Simulation summary

Hf2Nb2CN (space group P3m1), on the lattice of Ti2Nb2CN by PBEsol -> theoretical E_gap 0.00 eV